Calculations on a neutral Ge monovacancy (V_Ge) (next to 4 Ge) in ordered Sn0.25Ge0.75 [P3m1] (36-atom cell) with LDA yield an average outward displacement of the defect's nearest neighbors of -0.578 Å and a maximum atomic displacement in the host lattice of 2.004 Å.

Calculations on a neutral N monovacancy (V_N) (site 6 of 6) in InGaAl4N6 [P3m1] (36-atom cell) with PBE yield an average outward displacement of the defect's nearest neighbors of -0.006 Å and a maximum atomic displacement in the host lattice of 0.183 Å.

With PBEsol, we obtain for a neutral Ni-on-Fe antisite in MnFeNi6 [Fm-3m] (32-atom cell) an average outward displacement of the defect's nearest neighbors of -0.004 Å and a maximum atomic displacement in the host lattice of 0.004 Å.

Calculations on a neutral Ta monovacancy (V_Ta) in TaTiCN [P4/mmm] (32-atom cell) with r2SCAN yield an average outward displacement of the defect's nearest neighbors of 0.019 Å and a maximum atomic displacement in the host lattice of 0.130 Å.

With rev-vdW-DF2, we obtain for a neutral Sb antisite on the Ni site (Sb_Ni) in Ni2SbPS6 [P31m] (30-atom cell) an average outward displacement of the defect's nearest neighbors of 0.349 Å and a maximum atomic displacement in the host lattice of 0.382 Å.

Calculations on a neutral P monovacancy (V_P) (site 3 of 3) in alpha-trizinc diphosphide [P4_2/nmc] (40-atom cell) with PBE yield an average outward displacement of the defect's nearest neighbors of -0.222 Å and a maximum atomic displacement in the host lattice of 0.357 Å.

Calculations on a neutral B-on-P antisite in B2NP [R3m] (28-atom cell) with r2SCAN yield an average outward displacement of the defect's nearest neighbors of -0.144 Å and a maximum atomic displacement in the host lattice of 0.156 Å.

With PBEsol, we obtain for a neutral Si monovacancy (V_Si) in ordered BeGe0.5Si0.5As2 [I-4] (40-atom cell) an average outward displacement of the defect's nearest neighbors of -0.232 Å and a maximum atomic displacement in the host lattice of 0.236 Å.

Calculations on a neutral vacancy (V_Pd) in palladium (Pd) (27-atom cell) with PBE yield an average outward displacement of the defect's nearest neighbors of -0.042 Å and a maximum atomic displacement in the host lattice of 0.042 Å.

Calculations on a neutral Sn antisite on the Ca site (Sn_Ca) in Ca2SnGe2 [P4/mbm] (30-atom cell) with r2SCAN yield an average outward displacement of the defect's nearest neighbors of 0.011 Å and a maximum atomic displacement in the host lattice of 0.042 Å.

Calculations on a neutral Hf antisite on the Ti site (Hf_Ti) (site 2 of 2) in ordered Hf0.25Zr0.25Ti0.5Se2 [Pm] (24-atom cell) with PBE yield an average outward displacement of the defect's nearest neighbors of 0.067 Å and a maximum atomic displacement in the host lattice of 0.101 Å.

Calculations on a neutral Bi monovacancy (V_Bi) in CaHgBi [F-43m] (24-atom cell) with PBEsol yield an average outward displacement of the defect's nearest neighbors of -0.585 Å and a maximum atomic displacement in the host lattice of 0.585 Å.